Computed values

At the WC level, the (110) surface of ZrRhAs in F-43m (4.3 Å film) shows an ionization potential (IP) of 3.79 eV. At the mBEEF level, the K2PtSb2(100) surface in #63 (slab thickness = 6.9 Å) shows an ionization potential (IP) of 2.75 eV. At the DFT (PBEsol) level, a sheet of SiAs2 shows an ionization potential (IP) of 5.13 eV. At the DFT (PBEsol) level, the (11-20) surface of delafossite CuAlO2 in R-3m (10.0 Å film) shows an ionization potential (IP) of 4.67 eV. At the HSE12 level, the beta-SrHN(010) surface (slab thickness = 5.8 Å) shows an ionization potential (IP) of 3.32 eV. According to rVV10, a two-dimensional structure of ZrS3 in #11 (1L nanosheet) has an ionization potential (IP) of 6.15 eV. According to DFT-LDA, the CaZrO3(010) surface in #63 (slab thickness = 5.2 Å) has an ionization potential (IP) of 3.59 eV. At the DFT-LDA level, the (11-20) surface of YScCSe in R3m (8.9 Å film) shows an ionization potential (IP) of 4.15 eV.